Compound & System & Functional & Remark & Zero-point energy [eV] \\
\hline
gaseous OsCp⁻ & triplet, anion of: (cyclopentadienyl)osmium & ωB97X-D3(BJ) & a ground state's spin is unsure & 2.207 \\
gaseous Ru(EtCp)Me(CO) & name: carbonyl(ethylcyclopentadienyl)(methyl)ruthenium & ωB97X-D3(BJ) & - & 5.071 \\